| Crystal | Symmetry | Functional | Ga 4s electron count per atom (filled states) | Mean energy of the filled gallium 4s states measured from the Fermi level [eV] | Ga 4p electron count per atom (filled states) | Mean energy of the filled gallium 4p states measured from the Fermi level [eV] | Ge 4s electron count per atom (filled states) | Mean energy of the filled germanium 4s states measured from the Fermi level [eV] |
|---|---|---|---|---|---|---|---|---|
| GaIr2Mn2Ti2Ge | P-4m2, no. 115 | DFT-r2SCAN | 1.2 | -8.09 | 2.8 | -4.01 | 1.4 | -10.37 |